- dication [Zn(C₄H₁₃N₃)(H₂O)₃]²⁺ in water, octahedral, singlet, ligand bound by 3 amine N; ligand, in any protonation state: diethylenetriamine: B3LYP-D4/C-PCM with no outer waters highest harmonic wavenumber 3840 cm-1
- HfO₂ (amorphous, 6.7 surface F per nm²), F atom (bonded to B, and to Hf of the surface; one of 2 alike) of intact adsorbed BF3, at a coverage of 0.84/nm²: r2SCAN on r2SCAN+rVV10 geometries (remark: one small patch, and a learned potential made the glass; the surface is metastable, as it has a lower form) Bader charge of F (ground state) -0.83 e, Bader charge of F (with the core hole, counting its charge) -0.03 e, adsorbate's gain of Bader electrons with the core hole (which overstates the charge transfer) 0.16, range of the initial-state F 1s shifts over the like atoms (highest less lowest) 0.19 eV
- bare Cu(100), C atom (bonded to 2 O and C) of intact adsorbed acetic acid, coverage 0.99 per nm²: PBEsol ΔSCF on r2SCAN+rVV10 geometries (remark: not checked against measurements) core-level C 1s binding-energy shift (relative to C bonded to 2 O and C in gaseous AcOH, after adding the adsorbate-free surface's work function) -2.74 eV
- α-cristobalite SiO₂(101) surface with a single-silanol density of 4.9 nm⁻², reaction Sn-O-H* + HfCl4 → Sn-O-HfCl3* + HCl (next cycle's ligand exchange; following O-H* + SnCl4 → O-SnCl3* + HCl and then O-SnCl3* + H2O → O-SnCl2(OH)* + HCl and then O-SnCl2(OH)* + H2O → O-SnCl(OH)2* + HCl and then O-SnCl(OH)2* + H2O → O-Sn(OH)3* + HCl; the grafted Sn is bonded to one O and one OH of the surface), cell cross-section 1.63 nm² parallel to the surface: RPBE//r2SCAN+rVV10 (remark: r2SCAN+rVV10 missed its lab check on barriers; a lower path may exist; the starting surface has a lower form) activation barrier (from the adsorbed state) 1.23 eV, overall barrier (largest rise from any state to a later one, desorption included) 1.23 eV
- amorphous indium gallium zinc oxide with an atomic ratio of In:Ga:Zn = 3:1:1, H atom (neighbours Ga at 1.59 Å (which has 3 O), In at 2.32 Å (5 O); nearest O at 2.34 and 2.69 Å) at an O vacancy holding one H (charge +1; as H on metal; the missing O was bonded to 2 In, 1 Ga and 1 Zn; nearest metals Ga at 1.8 Å, Zn at 2.3 Å, In at 2.6 Å, In at 2.9 Å and In at 3.1 Å): HSE06 on r2SCAN geometries (remark: such values missed their lab check, which had only other elements; a learned potential made the glass) quadrupole coupling C_Q of ²H 0.059 MHz, field-gradient asymmetry η 0.23
- CH3C(CH3)CH3 adsorbed on Al-terminated NiAl(100): rev-vdW-DF2 shortest bond from adsorbate C to surface Al 2.07 Å, C-C bond length within the adsorbate 1.53 Å
- adsorbate-free wurtzite-type ZnO(101̄0), C atom (in C4H12NSi; bonded to 3 H and C; one of 2 alike) of the adsorbed product of the step SiH2(NEt2)2 → SiH2(NEt2)* + NEt2*, at a coverage of 0.75/nm²: PBEsol ΔSCF on r2SCAN+rVV10 geometries (remark: not checked against measurements; the product may have lower forms) core-level C 1s binding-energy shift (relative to C bonded to 3 H and C in gaseous SiH2(NEt2)2) 0.06 eV
- the reaction Rh(C2H4)2(acac)* + O* → Rh(C2H4)2* + CH3C(O)2CHC(CH3)O* on Rh(100), acac: acetylacetonate: rev-vdW-DF2 (remark: this method missed its lab check; only an estimate, as no saddle converged) activation barrier from the separately adsorbed reactants 1.81 eV
- Al(acac)(CH3) adsorbed on Al/Ru-terminated RuAl(110), acac: acetylacetonate: RPBE//rev-vdW-DF2 (remark: the same calculation in rev-vdW-DF2 missed its lab check) formation energy (against Al(s), CH4(g), H2O(g) and H2(g)) 5.04 eV
- CuAu-I ordered InGaAs2 [P-4m2], Cd on Ga's site, an ordered alloy, in its lowest form at each charge: DD-r2SCAN (remark: not checked against measurements) lowest principal value of the elastic dipole (positive if it expands the crystal) (charge -1, Fermi level at the valence band top) 3.6 eV, middle principal value of the elastic dipole (positive if it expands the crystal) (charge -1, Fermi level at the valence band top) 3.6 eV, highest principal value of the elastic dipole (positive if it expands the crystal) (charge -1, Fermi level at the valence band top) 5.2 eV
- bare Ru(0001), band of the symmetric Ru-N stretch of NH2 bonded to two Ru (one mode per cell) at the reacting site before the step NH2* → NH* + H* (earlier: NH2 is adsorbed alone), 1.0 nm² cell: r2SCAN+rVV10 mean length of the stretching bonds 2.110 Å, Cartesian force constant between the bond's two atoms (along the bond) 7.0 eV/Å²
- sapphire (aluminium oxide), Ca_Al, charge +2, spin 3/2, about C3 symmetry, nucleus: Al with 6 O at 1.80 to 2.13 Å, 2.13 Å from the atom with the most spin, mean of 3 alike: PBEsol on HSE06 geometries (remark: the ground state is unsure) quadrupole coupling eQVzz/h of ²⁷Al -6.55 MHz, net spin on the atom (in its Voronoi cell) -0.002 electrons
- c-elemental silicon, (Cᵢ–Ge_Si) defect complex, overall spin moment 1 μB when the defect charge is +1, 0 μB when it is 0: HSE06 + one-dimensional multiphonon theory (remark: other routes probably dominate; such values missed their lab check badly, and real capture can be far faster) direct multiphonon capture cross-section at 300 K (electron capture at charge +1) 1.3e-23 cm², direct multiphonon capture cross-section at 450 K (electron capture at charge +1) 4.2e-22 cm², direct multiphonon capture coefficient at 300 K (electron capture at charge +1) 2.6e-16 cm³/s, activation energy of the capture cross-section near 300 K (electron capture at charge +1) 0.20 eV, direct multiphonon capture cross-section at 300 K (hole capture at charge 0) 6.9e-16 cm², direct multiphonon capture cross-section at 150 K (hole capture at charge 0) 4.2e-16 cm²
- the transition state of the gas-phase silylation Cu(dmap)2 + Si2H6 → Cu(SiH3)(dmap) + SiH3OCH(CH2N(CH3)2)(CH3), doublet path; dmap: 1-dimethylamino-2-propoxide: ωB97X-D3(BJ) Cu-O distance (breaking bond) 1.98 Å, Cu-O Mayer bond order (breaking bond) 0.71, Si-Si distance (breaking bond) 2.53 Å, Si-Si Mayer bond order (breaking bond) 0.69, Cu-Si distance (forming bond) 2.52 Å, Cu-Si Mayer bond order (forming bond) 0.41
- polar o-phase (Pca21) ZrO₂ (011) film with 8 layers of metal ions and vacuum on both sides, polar c axis, coverage of 4 H₂O per 38 Å² on each face: PBEsol on r2SCAN+rVV10 geometries (remark: the same calculation in r2SCAN+rVV10 missed its lab check; includes the effect of the field from its faces' net charge; the bare film is only metastable) energy change from the bare film (per H2O taken up, negative if favorable) -1.184 eV
- α-gallium(III) nitride, Re_Ga, charge +3, spin 1/2, about Cs symmetry, nucleus: Ga with 4 N at 1.91 to 2.08 Å, 3.25 Å from the atom with the most spin, mean of 2 alike: hybrid DFT (HSE06) (remark: the isotropic part lacks core polarization) isotropic ⁶⁹Ga hyperfine coupling a 60.0 MHz, axial ⁶⁹Ga hyperfine coupling b (A∥ = a + 2b) 5.87 MHz